Task: estimate the rVV10 result for monoclinic SiSSe [No. 12] (-4.5% equibiaxial strain in (001), other strain components zero).
Answer: strain energy per atom 27.54 meV/atom and average in-plane stress (σ_xx + σ_yy)/2 (tensile > 0) -4.151 GPa